Relaxed structures from a DFT study of a free-standing (110) film of 6 cation layers cut from rutile (P42/mnm) GeO2; 2×1 cell, bare, doped with 2 La for Ge and 1 O vacancy per 36 Å² cell

They can include metastable forms, forms that only their symmetry keeps from distorting, and reference structures, such as a clean host or a free molecule. Many lattices were held, and may come from another functional. Learned potentials proposed many of the starting structures, and made any amorphous part.

A film (22 Ge, 2 La and 47 O atoms), relaxed in r2SCAN+rVV10:
71
Lattice="5.7493 0 0 0 6.2284 0 0 0 34" pbc="T T F"
O 2.784 3.217 6.987
O 5.659 3.217 6.987
O 1.347 1.257 8.119
O 4.222 1.257 8.12
Ge 1.347 3.214 8.06
Ge 4.222 3.214 8.06
O 1.347 5.172 8.125
O 4.222 5.172 8.125
Ge 2.784 0.1 8.405
Ge 5.659 0.1 8.405
O 2.784 3.213 9.434
O 5.659 3.213 9.434
O 2.784 0.104 10.207
O 5.658 0.104 10.207
Ge 2.784 3.216 11.296
Ge 5.658 3.216 11.296
Ge 1.346 0.102 11.448
Ge 4.221 0.102 11.448
O 1.346 1.991 11.374
O 4.221 1.991 11.373
O 1.346 4.442 11.37
O 4.221 4.442 11.37
O 2.783 0.102 12.618
O 5.658 0.101 12.618
O 2.783 3.219 13.253
O 5.657 3.219 13.253
Ge 2.783 0.103 14.525
Ge 5.657 0.103 14.525
O 1.345 1.31 14.497
O 4.22 1.31 14.497
Ge 1.345 3.217 14.461
Ge 4.22 3.217 14.462
O 1.346 5.125 14.5
O 4.22 5.125 14.501
O 2.781 3.216 15.686
O 5.658 3.218 15.686
O 2.781 0.109 16.41
O 5.658 0.107 16.411
Ge 1.345 0.107 17.614
Ge 4.218 0.105 17.614
O 1.343 2.008 17.605
O 4.221 2.004 17.594
Ge 2.785 3.219 17.594
Ge 5.653 3.223 17.594
O 1.346 4.435 17.599
O 4.218 4.436 17.587
O 2.781 0.112 18.829
O 5.657 0.101 18.828
O 2.797 3.222 19.49
O 5.642 3.24 19.492
Ge 2.785 0.147 20.723
Ge 5.652 0.119 20.714
O 1.336 1.314 20.705
Ge 1.347 3.183 20.662
O 4.206 5.153 20.716
O 4.227 1.343 20.761
Ge 4.22 3.256 20.797
O 1.358 5.142 20.796
O 2.747 3.263 21.945
O 5.7 3.266 21.946
O 5.669 0.013 22.619
O 2.741 0.163 22.662
La 1.344 4.52 23.499
Ge 4.217 0.111 23.577
O 4.01 4.865 24.545
O 4.63 1.497 24.623
O 1.631 2.612 25.183
O 1.058 5.969 25.485
Ge 0.465 1.341 25.643
La 3.698 3.217 26.034
O 5.378 2.064 27.013

A film (22 Ge, 2 La and 47 O atoms), relaxed in r2SCAN+rVV10:
71
Lattice="5.7493 0 0 0 6.2284 0 0 0 34.4" pbc="T T F"
O 2.634 3.322 7.008
O 5.509 3.322 7.008
O 1.198 1.361 8.135
O 4.073 1.361 8.135
Ge 1.197 3.319 8.081
Ge 4.072 3.319 8.08
O 1.198 5.277 8.144
O 4.072 5.277 8.143
Ge 2.635 0.205 8.421
Ge 5.51 0.205 8.42
O 2.635 3.318 9.454
O 5.509 3.318 9.455
O 2.635 0.212 10.222
O 5.51 0.212 10.221
Ge 2.635 3.323 11.317
Ge 5.51 3.323 11.318
O 1.197 2.098 11.394
O 4.072 2.098 11.395
O 1.197 4.549 11.387
O 4.072 4.549 11.387
Ge 1.196 0.208 11.461
Ge 4.074 0.208 11.462
O 2.634 0.207 12.627
O 5.509 0.207 12.633
O 2.634 3.332 13.275
O 5.509 3.331 13.277
Ge 2.634 0.215 14.519
Ge 5.508 0.216 14.544
O 1.198 1.422 14.507
O 4.07 1.422 14.507
Ge 1.198 3.328 14.489
Ge 4.069 3.328 14.489
O 1.198 5.237 14.519
O 4.07 5.237 14.518
O 2.634 3.325 15.717
O 5.507 3.326 15.714
O 2.634 0.232 16.407
O 5.506 0.23 16.422
Ge 1.228 0.225 17.614
Ge 4.037 0.227 17.616
O 1.197 2.124 17.634
O 4.069 2.127 17.644
Ge 2.631 3.341 17.646
Ge 5.51 3.343 17.627
O 1.198 4.555 17.61
O 4.067 4.555 17.619
O 5.508 0.21 18.77
O 2.63 0.217 18.88
O 5.517 3.368 19.533
O 2.62 3.366 19.552
Ge 5.512 0.243 20.528
O 1.135 1.44 20.845
O 4.112 1.419 20.764
Ge 4.076 3.302 20.757
O 1.147 5.292 20.846
Ge 1.181 3.376 20.863
O 4.134 5.283 20.905
Ge 2.622 0.264 20.996
O 2.657 3.349 21.989
O 5.472 3.348 22.007
O 2.671 0.262 22.769
La 4.097 4.746 23.673
La 1.573 1.461 24.602
O 0.063 5.799 25.073
O 5.713 3.092 25.172
O 2.86 3.434 25.167
O 2.972 6.12 25.531
Ge 0.068 4.458 26.258
Ge 2.909 4.647 26.48
O 1.426 4.496 27.392
O 4.417 4.496 27.358

A film (22 Ge, 2 La and 47 O atoms), relaxed in r2SCAN+rVV10:
71
Lattice="5.7493 0 0 0 6.2284 0 0 0 35.2" pbc="T T F"
O 2.065 3.314 6.976
O 4.939 3.314 6.976
Ge 0.628 3.312 8.048
Ge 3.502 3.312 8.048
O 0.628 1.355 8.108
O 3.502 1.355 8.109
O 0.628 5.27 8.115
O 3.502 5.27 8.115
Ge 2.065 0.199 8.394
Ge 4.94 0.199 8.394
O 2.065 3.311 9.422
O 4.94 3.31 9.421
O 2.065 0.204 10.196
O 4.941 0.204 10.196
Ge 2.066 3.316 11.282
Ge 4.94 3.315 11.281
Ge 0.629 0.201 11.439
Ge 3.503 0.201 11.438
O 0.629 2.091 11.365
O 3.503 2.091 11.364
O 0.628 4.54 11.357
O 3.503 4.54 11.356
O 2.067 0.196 12.606
O 4.94 0.199 12.606
O 2.068 3.326 13.244
O 4.94 3.324 13.243
Ge 0.629 3.319 14.446
Ge 3.506 3.321 14.446
Ge 2.063 0.206 14.518
Ge 4.945 0.21 14.517
O 0.631 1.419 14.466
O 3.502 1.417 14.479
O 0.627 5.223 14.484
O 3.507 5.227 14.497
O 2.069 3.323 15.683
O 4.943 3.308 15.685
O 2.051 0.222 16.385
O 4.957 0.245 16.387
Ge 3.504 0.172 17.55
O 0.645 2.148 17.611
Ge 4.954 3.341 17.584
Ge 2.066 3.379 17.571
O 3.524 4.536 17.567
O 0.618 4.568 17.613
Ge 0.622 0.246 17.696
O 3.498 2.14 17.683
O 2.099 0.246 18.816
O 4.89 0.251 18.832
O 2.127 3.444 19.505
O 4.964 3.248 19.551
La 3.428 1.547 20.333
Ge 0.698 3.309 20.494
O 0.311 4.842 21.403
O 1.061 1.899 21.483
O 3.241 5.945 21.853
Ge 4.416 4.721 22.119
O 3.984 3.031 22.407
La 1.273 0.166 23.318
O 4.974 4.91 23.804
O 2.278 4.476 24.214
Ge 4.28 3.225 24.331
O 0.131 2.287 24.36
O 2.913 1.938 24.59
Ge 1.59 3.077 25.003
O 0.378 5.999 25.912
O 4.329 3.688 26.089
O 1.534 3.445 26.716
Ge 4.682 5.223 26.829
Ge 1.491 5.172 27.099
O 3.09 5.909 27.292
O 0.079 5.166 28.224

A film (22 Ge, 2 La and 47 O atoms), relaxed in r2SCAN+rVV10:
71
Lattice="5.7493 0 0 0 6.2284 0 0 0 35.5" pbc="T T F"
O 2.033 3.256 6.998
O 4.908 3.256 6.998
O 0.598 1.297 8.131
O 3.472 1.297 8.131
Ge 0.596 3.255 8.07
Ge 3.47 3.255 8.07
O 0.598 5.213 8.134
O 3.472 5.213 8.133
Ge 2.035 0.141 8.417
Ge 4.91 0.141 8.417
O 2.036 3.254 9.444
O 4.911 3.254 9.444
O 2.037 0.141 10.219
O 4.912 0.141 10.219
Ge 2.039 3.255 11.304
Ge 4.913 3.255 11.304
O 0.601 2.031 11.385
O 3.476 2.031 11.385
O 0.601 4.479 11.383
O 3.476 4.479 11.383
Ge 0.601 0.141 11.463
Ge 3.476 0.141 11.462
O 2.039 0.137 12.63
O 4.912 0.14 12.63
O 2.04 3.259 13.268
O 4.913 3.257 13.268
Ge 2.037 0.141 14.542
Ge 4.917 0.145 14.541
O 0.604 1.352 14.497
O 3.475 1.351 14.507
Ge 0.602 3.255 14.473
Ge 3.477 3.256 14.471
O 0.6 5.158 14.506
O 3.479 5.161 14.517
O 4.912 3.242 15.71
O 2.042 3.255 15.709
O 2.025 0.144 16.41
O 4.925 0.163 16.412
Ge 3.473 0.087 17.579
O 0.617 2.064 17.623
Ge 2.032 3.295 17.605
Ge 4.926 3.262 17.606
O 0.592 4.488 17.633
O 3.489 4.453 17.604
Ge 0.596 0.165 17.715
O 3.464 2.059 17.713
O 2.065 0.161 18.849
O 4.869 0.167 18.855
O 4.934 3.183 19.542
O 2.067 3.35 19.561
La 3.444 1.465 20.353
Ge 0.627 3.247 20.536
O 0.888 1.805 21.53
O 0.207 4.703 21.56
O 3.317 5.954 22.077
O 3.727 2.926 22.234
Ge 4.28 4.527 22.299
La 1.216 0.152 23.198
O 5.012 4.726 23.971
O 2.285 4.753 24.411
O 0.606 2.342 24.706
O 3.437 2.185 24.931
Ge 4.848 3.267 24.948
Ge 2.052 3.268 25.224
O 0.549 6.168 26.123
O 4.735 3.846 26.607
O 1.919 3.673 26.939
Ge 4.97 5.483 27.187
Ge 1.769 5.401 27.262
O 3.358 6.167 27.485
O 0.451 5.459 28.502

A film (22 Ge, 2 La and 47 O atoms), relaxed in r2SCAN+rVV10:
71
Lattice="5.7493 0 0 0 6.2284 0 0 0 35" pbc="T T F"
O 0.635 2.764 7.014
O 3.51 2.764 7.014
O 2.072 0.805 8.149
O 4.946 0.805 8.149
Ge 2.072 2.763 8.087
Ge 4.947 2.763 8.087
O 2.072 4.72 8.153
O 4.946 4.72 8.154
Ge 0.634 5.878 8.433
Ge 3.509 5.878 8.433
O 0.635 2.761 9.461
O 3.509 2.761 9.46
O 0.635 5.88 10.234
O 3.508 5.88 10.234
Ge 0.633 2.764 11.322
Ge 3.508 2.765 11.321
O 2.071 1.54 11.403
O 4.946 1.54 11.401
O 2.071 3.989 11.398
O 4.946 3.989 11.396
Ge 2.071 5.879 11.476
Ge 4.946 5.879 11.474
O 0.633 5.875 12.642
O 3.511 5.874 12.642
O 0.633 2.768 13.286
O 3.511 2.77 13.283
O 2.074 0.862 14.503
O 4.946 0.86 14.519
Ge 2.075 2.764 14.489
Ge 4.945 2.766 14.491
O 2.071 4.667 14.517
O 4.949 4.672 14.535
Ge 0.639 5.883 14.549
Ge 3.506 5.88 14.549
O 0.637 2.749 15.726
O 3.51 2.759 15.728
O 0.658 5.904 16.421
O 3.493 5.888 16.417
O 2.091 1.573 17.647
Ge 0.644 2.777 17.617
Ge 3.503 2.803 17.644
O 4.953 3.962 17.594
Ge 4.95 5.819 17.563
O 4.933 1.563 17.728
O 2.071 4.003 17.652
Ge 2.083 5.908 17.732
O 0.593 5.891 18.856
O 3.577 5.897 18.856
O 0.613 2.717 19.511
O 3.528 2.859 19.621
La 4.979 0.912 20.339
Ge 2.033 2.784 20.553
O 2.155 1.05 21.078
O 1.421 3.656 21.929
O 4.167 5.685 22.317
Ge 2.975 0.715 22.644
O 4.033 2.139 22.746
La 5.412 3.985 23.294
O 1.491 0.241 23.484
O 0.191 1.816 25.104
O 3.277 0.611 25.21
Ge 1.427 0.468 25.264
O 0.732 4.961 25.46
O 3.804 3.544 25.564
Ge 4.35 1.821 25.844
O 1.327 0.513 27.118
Ge 0.822 5.072 27.255
Ge 3.719 3.784 27.368
O 4.222 2.09 27.604
O 2.11 4.1 27.977
O 4.985 4.842 27.986

A film (22 Ge, 2 La and 47 O atoms), relaxed in r2SCAN+rVV10:
71
Lattice="5.7493 0 0 0 6.2284 0 0 0 34.9" pbc="T T F"
O 0.146 2.92 7.012
O 3.02 2.92 7.012
O 1.583 0.962 8.145
O 4.458 0.962 8.145
Ge 1.583 2.92 8.084
Ge 4.458 2.92 8.084
O 1.583 4.877 8.146
O 4.457 4.877 8.147
Ge 0.146 6.034 8.427
Ge 3.02 6.034 8.427
O 0.146 2.918 9.459
O 3.02 2.918 9.459
O 0.146 6.033 10.229
O 3.019 6.033 10.229
Ge 0.145 2.918 11.322
Ge 3.02 2.918 11.321
O 1.582 1.693 11.399
O 4.457 1.693 11.398
O 1.582 4.142 11.397
O 4.457 4.142 11.396
Ge 1.582 6.032 11.472
Ge 4.457 6.032 11.47
O 0.144 6.028 12.639
O 3.021 6.027 12.639
O 0.144 2.919 13.284
O 3.021 2.92 13.281
O 1.584 1.012 14.501
O 4.456 1.011 14.516
Ge 1.585 2.914 14.488
Ge 4.454 2.916 14.489
O 1.581 4.818 14.514
O 4.459 4.822 14.531
Ge 0.149 6.033 14.545
Ge 3.016 6.031 14.545
O 0.146 2.901 15.724
O 3.02 2.908 15.726
O 3.002 6.041 16.414
O 0.166 6.054 16.417
O 1.596 1.724 17.645
Ge 0.152 2.931 17.615
Ge 3.011 2.951 17.644
O 4.458 4.114 17.591
O 1.582 4.154 17.648
Ge 4.458 5.97 17.56
O 4.443 1.714 17.728
Ge 1.593 6.06 17.727
O 0.105 6.039 18.851
O 3.085 6.051 18.856
O 0.116 2.883 19.508
O 3.029 2.999 19.619
La 4.508 1.062 20.336
Ge 1.533 2.967 20.553
O 1.592 1.231 21.104
O 0.941 3.868 21.92
O 3.633 5.829 22.336
Ge 2.494 0.909 22.621
O 3.614 2.279 22.636
La 4.9 4.099 23.296
O 1.071 0.532 23.584
O 5.175 5.907 25.172
Ge 0.817 0.906 25.307
O 0.15 2.646 25.326
O 2.656 1.114 25.541
O 3.002 4.384 25.547
Ge 3.664 6.028 26.057
O 0.495 0.909 27.142
Ge 0.07 2.604 27.144
Ge 2.938 3.911 27.291
O 4.196 2.786 27.786
O 3.518 5.539 27.758
O 1.325 3.593 27.888

A film (22 Ge, 2 La and 47 O atoms), relaxed in r2SCAN+rVV10:
71
Lattice="5.7493 0 0 0 6.2284 0 0 0 34.7" pbc="T T F"
O 2.794 2.729 7.007
O 5.669 2.729 7.007
O 1.357 0.768 8.142
O 4.232 0.768 8.142
Ge 1.357 2.726 8.08
Ge 4.231 2.726 8.08
O 1.357 4.683 8.147
O 4.232 4.683 8.148
Ge 2.794 5.84 8.429
Ge 5.669 5.84 8.429
O 2.795 2.725 9.455
O 5.671 2.725 9.454
O 2.796 5.845 10.231
O 5.671 5.845 10.231
Ge 2.797 2.728 11.316
Ge 5.671 2.728 11.314
O 1.359 1.504 11.399
O 4.234 1.504 11.397
O 1.359 3.953 11.393
O 4.234 3.953 11.391
Ge 1.359 5.843 11.476
Ge 4.234 5.843 11.474
O 2.799 5.841 12.643
O 5.67 5.843 12.643
O 2.8 2.735 13.279
O 5.671 2.734 13.277
O 1.362 0.829 14.508
O 4.234 0.828 14.525
Ge 1.358 2.731 14.481
Ge 4.238 2.734 14.483
O 1.36 4.635 14.516
O 4.237 4.64 14.532
Ge 2.794 5.846 14.557
Ge 5.677 5.849 14.555
O 2.798 2.737 15.716
O 5.675 2.727 15.72
O 2.778 5.852 16.431
O 5.692 5.867 16.425
O 1.368 1.547 17.621
Ge 5.681 2.746 17.629
Ge 2.796 2.772 17.601
O 4.251 3.94 17.593
Ge 4.238 5.799 17.58
O 4.233 1.534 17.698
O 1.35 3.976 17.671
Ge 1.35 5.886 17.737
O 2.84 5.883 18.873
O 5.613 5.893 18.879
O 2.852 2.779 19.497
O 5.672 2.66 19.575
La 4.146 0.948 20.358
Ge 1.408 2.893 20.501
O 1.683 1.419 21.453
O 1.355 4.306 21.48
O 4.455 0.078 22.638
La 1.31 5.941 22.892
Ge 4.299 5.94 24.331
O 5.431 4.515 24.492
O 2.809 4.72 24.459
O 0.176 0.778 25.002
O 3.264 0.971 25.112
Ge 2.626 4.216 26.145
O 1.208 2.947 26.191
Ge 5.522 4.137 26.213
O 4.031 3.033 26.517
Ge 1.004 0.994 26.576
O 4.085 5.347 26.741
Ge 3.895 1.117 26.798
O 1.184 5.236 26.81
O 2.393 1.15 27.678
O 5.397 1.203 27.693

A film (22 Ge, 2 La and 47 O atoms), relaxed in r2SCAN+rVV10:
71
Lattice="5.7493 0 0 0 6.2284 0 0 0 34.3" pbc="T T F"
O 0.149 2.233 7.023
O 3.021 2.232 7.012
Ge 1.576 2.229 8.083
Ge 4.47 2.227 8.081
O 1.582 0.273 8.204
O 4.462 0.273 8.191
O 1.582 4.182 8.216
O 4.463 4.181 8.205
Ge 0.144 5.344 8.533
Ge 3.025 5.343 8.512
O 3.027 2.223 9.402
O 0.145 2.22 9.547
O 0.139 5.356 10.324
O 3.038 5.35 10.302
Ge 3.03 2.245 11.15
O 4.402 1.042 11.516
Ge 0.138 2.238 11.493
O 1.634 3.424 11.475
O 4.406 3.446 11.545
Ge 1.603 5.298 11.54
O 1.66 1.05 11.571
Ge 4.466 5.364 11.723
O 0.221 5.386 12.749
O 2.98 5.367 12.761
O 0.197 2.178 13.352
La 1.774 0.524 14.431
Ge 5.003 2.593 14.842
O 3.976 1.184 15.131
O 4.33 4.126 15.113
O 0.835 2.37 15.797
O 1.422 5.239 16.023
Ge 1.253 3.719 16.905
La 4.15 5.578 17.018
O 2.733 3.636 17.812
O 5.545 3.782 17.863
O 2.729 0.549 18.583
O 5.526 0.546 18.585
Ge 1.254 0.549 19.741
O 1.246 2.463 19.737
Ge 2.687 3.655 19.737
O 4.115 4.889 19.693
O 4.135 2.492 19.793
Ge 5.569 3.682 19.753
O 1.266 4.876 19.77
Ge 4.125 0.621 19.881
O 2.673 0.578 21.044
O 5.58 0.562 21.042
O 2.69 3.695 21.645
O 5.564 3.706 21.647
Ge 1.253 3.699 22.827
Ge 4.125 3.696 22.827
O 1.25 1.814 22.911
O 4.129 1.809 22.898
O 1.254 5.581 22.921
O 4.125 5.582 22.908
Ge 2.686 0.584 22.98
Ge 5.567 0.581 22.98
O 2.691 3.694 24.065
O 5.563 3.695 24.063
O 2.691 0.588 24.842
O 5.563 0.586 24.842
Ge 2.69 3.698 25.867
Ge 5.564 3.698 25.865
O 1.253 4.855 26.145
O 4.127 4.855 26.147
Ge 1.253 0.584 26.215
Ge 4.128 0.584 26.215
O 1.252 2.542 26.151
O 4.127 2.542 26.152
O 2.69 0.583 27.287
O 5.565 0.583 27.288

A film (22 Ge, 2 La and 47 O atoms), relaxed in r2SCAN+rVV10:
71
Lattice="5.7493 0 0 0 6.2284 0 0 0 33.6" pbc="T T F"
O 0.855 3.453 6.98
O 3.729 3.453 6.979
Ge 2.292 3.454 8.047
Ge 5.167 3.453 8.046
O 2.292 1.498 8.117
O 5.168 1.498 8.112
O 2.293 5.41 8.116
O 5.167 5.409 8.108
Ge 0.853 0.339 8.407
Ge 3.733 0.339 8.406
O 0.858 3.455 9.433
O 3.727 3.453 9.433
O 0.848 0.336 10.2
O 3.737 0.338 10.199
Ge 0.85 3.466 11.282
Ge 3.734 3.463 11.282
Ge 2.292 0.289 11.417
O 5.167 2.247 11.366
O 2.294 4.657 11.384
O 5.165 4.69 11.409
Ge 5.166 0.359 11.535
O 2.292 2.241 11.451
O 0.887 0.389 12.639
O 3.695 0.389 12.64
O 0.868 3.435 13.286
O 3.721 3.419 13.296
La 2.282 1.716 14.233
Ge 5.173 3.308 14.225
O 5.239 1.768 15.214
O 1.135 6.062 15.349
O 3.505 6.117 15.368
O 5.162 4.3 15.678
Ge 5.198 6.159 15.813
O 2.311 3.382 16.192
Ge 2.332 5.098 16.258
O 5.209 0.062 17.628
La 5.219 2.84 17.66
O 2.33 6.134 17.715
O 1.001 4.248 18.774
O 3.675 4.249 18.761
O 1.046 1.74 18.924
O 3.633 1.741 18.915
Ge 0.946 6.107 19.089
Ge 3.735 6.108 19.081
Ge 2.34 3.018 19.201
O 5.213 6.087 20.163
O 2.343 6.046 20.296
O 5.216 3.05 20.98
O 2.343 3.078 20.985
Ge 0.851 3.032 22.119
Ge 3.834 3.032 22.122
O 0.905 1.124 22.15
O 3.779 1.124 22.152
O 0.897 4.937 22.226
O 3.787 4.937 22.228
Ge 2.342 6.142 22.314
Ge 5.216 6.15 22.327
O 2.343 3.014 23.352
O 5.219 3.005 23.432
O 2.343 6.19 24.167
O 5.218 6.195 24.171
Ge 2.344 3.053 25.158
Ge 5.219 3.052 25.216
O 0.914 1.901 25.508
O 3.775 1.901 25.507
O 0.912 4.218 25.451
O 3.777 4.218 25.451
Ge 0.91 6.173 25.551
Ge 3.781 6.173 25.551
O 2.346 6.156 26.621
O 5.22 6.157 26.618

A film (22 Ge, 2 La and 47 O atoms), relaxed in r2SCAN+rVV10:
71
Lattice="5.7493 0 0 0 6.2284 0 0 0 34.6" pbc="T T F"
O 0.472 3.69 6.996
O 3.347 3.69 6.996
O 1.909 1.734 8.142
O 4.784 1.734 8.143
Ge 1.91 3.693 8.068
Ge 4.784 3.693 8.069
O 1.909 5.65 8.138
O 4.784 5.65 8.139
Ge 0.472 0.578 8.427
Ge 3.346 0.578 8.428
O 0.473 3.692 9.442
O 3.345 3.692 9.442
O 0.473 0.574 10.229
O 3.345 0.574 10.23
Ge 0.468 3.689 11.3
Ge 3.349 3.689 11.302
O 1.909 2.462 11.385
O 4.783 2.457 11.369
O 1.909 4.916 11.386
O 4.783 4.918 11.371
Ge 1.908 0.575 11.469
Ge 4.785 0.573 11.47
O 0.472 0.571 12.652
O 3.345 0.572 12.653
O 0.454 3.686 13.238
O 3.364 3.687 13.24
Ge 1.908 3.629 14.391
O 1.904 1.762 14.514
Ge 4.791 3.708 14.544
O 4.785 5.607 14.515
Ge 0.46 0.588 14.568
Ge 3.352 0.59 14.56
O 4.786 1.796 14.563
O 1.904 5.599 14.604
O 0.523 3.711 15.697
O 3.31 3.697 15.689
O 0.472 0.54 16.503
O 3.333 0.529 16.452
La 1.962 4.926 17.203
Ge 4.769 0.72 17.48
O 4.406 2.042 18.515
O 4.518 5.411 18.454
O 1.097 3.769 19.216
O 1.148 0.139 19.291
La 2.43 1.957 19.636
Ge 0.013 5.077 19.742
O 4.895 4.904 21.217
O 2.167 1.788 21.899
O 5 1.785 21.89
Ge 0.69 1.792 22.996
Ge 3.605 1.788 23.052
O 0.769 3.712 23.069
O 3.539 3.71 23.112
Ge 5.027 4.905 23.103
O 0.768 6.099 23.077
O 3.54 6.101 23.135
Ge 2.155 4.905 23.461
O 2.141 1.795 24.321
O 5.037 1.795 24.33
O 5.036 4.895 25.078
O 2.145 4.892 25.213
Ge 2.15 1.786 26.117
Ge 5.029 1.785 26.121
O 0.715 0.625 26.427
O 3.59 0.625 26.414
O 0.714 2.943 26.443
O 3.59 2.943 26.43
Ge 0.702 4.899 26.536
Ge 3.6 4.899 26.534
O 2.153 4.903 27.604
O 5.025 4.903 27.601

A film (22 Ge, 2 La and 47 O atoms), relaxed in r2SCAN+rVV10:
71
Lattice="5.7493 0 0 0 6.2284 0 0 0 34" pbc="T T F"
O 0.872 2.538 7.021
O 3.74 2.538 7.021
O 2.306 0.539 8.085
O 5.18 0.541 8.051
Ge 2.306 2.498 8.09
Ge 5.181 2.501 8.086
O 2.306 4.453 8.221
O 5.18 4.453 8.181
Ge 0.861 5.627 8.421
Ge 3.751 5.627 8.421
O 0.854 2.448 9.476
O 3.757 2.448 9.476
O 0.835 5.725 10.211
O 3.775 5.725 10.211
Ge 0.877 2.557 11.33
Ge 3.733 2.557 11.33
O 5.18 3.763 11.321
O 2.305 3.769 11.369
Ge 2.305 5.715 11.375
O 2.305 1.351 11.454
O 5.18 1.318 11.618
Ge 5.179 5.618 11.598
O 0.959 5.577 12.627
O 3.651 5.577 12.627
O 0.865 2.708 13.328
O 3.744 2.709 13.328
Ge 5.179 1.96 14.017
La 2.305 4.427 14.285
O 5.179 0.262 14.407
O 5.179 2.245 15.82
Ge 5.178 0.361 16.235
O 0.9 5.494 16.237
O 3.707 5.494 16.238
O 2.303 3.566 17.428
Ge 2.303 5.359 17.47
La 5.176 3.495 17.924
O 5.177 0.792 18.042
O 2.302 0.799 18.124
O 1.019 5.046 18.998
O 3.584 5.047 18.999
Ge 0.885 0.653 19.509
Ge 3.715 0.654 19.51
O 0.874 2.475 19.461
O 3.728 2.475 19.462
Ge 2.301 3.576 19.465
O 5.175 0.496 20.587
O 2.3 0.535 20.683
O 2.3 3.878 21.268
O 5.174 3.875 21.312
Ge 0.815 3.807 22.439
Ge 3.784 3.807 22.439
O 0.861 1.895 22.474
O 3.739 1.894 22.474
O 0.862 5.708 22.627
O 3.737 5.708 22.626
Ge 2.3 0.689 22.689
Ge 5.174 0.688 22.694
O 2.299 3.764 23.672
O 5.174 3.754 23.756
O 2.299 0.776 24.53
O 5.174 0.773 24.53
Ge 2.299 3.835 25.484
Ge 5.174 3.836 25.537
O 0.867 5.006 25.759
O 3.731 5.006 25.759
Ge 0.864 0.731 25.909
Ge 3.734 0.731 25.909
O 0.869 2.691 25.865
O 3.729 2.691 25.865
O 2.299 0.7 26.979
O 5.174 0.701 26.975
